First-principles data

compound, space group, case, functional, density of states within about 0.4 eV of the Fermi level [states/eV per atom]
HfTiSe2Te2, P3m1, "P atom occupying a Te lattice site (next to 3 Ti), 1 of 8 replaced", LDA, 0.333
Ta5V, P2/m, -, PBEsol, 1.337
Ti3MoAl8, Amm2, "neutral Ti-site vacancy (site 3 of 3), 36-atom supercell", LDA, 0.523
PdPtGe, P1, -, r2SCAN, 0.220
GeSi4C4Sn, P3m1, "P atom occupying a C lattice site (site 1 of 4), 1 of 12 replaced", PBEsol, 0.168
Hf4TaS6Te4, P-3m1, -, r2SCAN+rVV10, 0.302
Ti2CuAl, P4/mmm, -, LDA, 0.998
Hf2Te3S3, -, "Se substituting for S (next to 2 Hf and 2 Te) in a sheet, 16.7% Se", PBE, 0.194